Computed values

DFT-PBEsol gives In5NP2As2 (Cm) an elastic Debye temperature of 271.3 K.
DFT-PBEsol predicts that Al4RhIr (C2/m) has an elastic Debye temperature of 507.8 K.